Calculations on Y5Th3Ru8 (Pm-3m) with r²SCAN+rVV10 yield a net magnetic moment μ of 0.0 μB per atom.
Calculations on Ta2RuPtSn2 (P-4m2) with r2SCAN yield a net magnetic moment μ of 0.0 μB per atom.
Calculations on cubic ScNiSn (F-43m, #216) with r2SCAN yield a net magnetic moment μ of 0.0 μB per atom.
With r²SCAN+rVV10, we obtain for monoclinic NbSe2Cl2 (C2/m, #12) a net magnetic moment μ of 0.0 μB per atom.
With r2SCAN, we obtain for trigonal Si2O(BO3)2 (P-3, #147) a net magnetic moment μ of 0.0 μB per atom.
Calculations on cubic Li6PoO2 (Fd-3m, #227) with r2SCAN yield a net magnetic moment μ of 0.0 μB per atom.
With r²SCAN+rVV10, we obtain for orthorhombic NaInGeO4 (Pnma, #62) a net magnetic moment μ of 0.0 μB per atom.
Calculations on chalcopyrite AgGaS2 (I-42d) with HSE06+D3 yield a net magnetic moment μ of 0.0 μB per atom.
Calculations on orthorhombic Th3Pd4Cu4 (Immm, #71) with PBEsol yield a net magnetic moment μ of 0.0 μB per atom.
With r²SCAN+rVV10, we obtain for Na4MgHgF8 (P2/m) a net magnetic moment μ of 0.0 μB per atom.
Calculations on rhombohedral Pb3I4Br2 (R-3m, #166) with r²SCAN+rVV10 yield a net magnetic moment μ of 0.0 μB per atom.
Calculations on Li8HgCd3Cl16 (Pm) with r2SCAN yield a net magnetic moment μ of 0.0 μB per atom.
With r²SCAN+rVV10, we obtain for monoclinic UTiO5 (C2/c, #15) a net magnetic moment μ of 0.0 μB per atom.
With PBE, we obtain for hexagonal RaTh2Au2Si4 (P-6m2, #187) a net magnetic moment μ of 0.0 μB per atom.
With r²SCAN+rVV10, we obtain for monoclinic U2V2O11 (C2/m, #12) a net magnetic moment μ of 0.0 μB per atom.
With HSE06+D3, we obtain for PbAsO3Cl (P-3) a net magnetic moment μ of 0.0 μB per atom.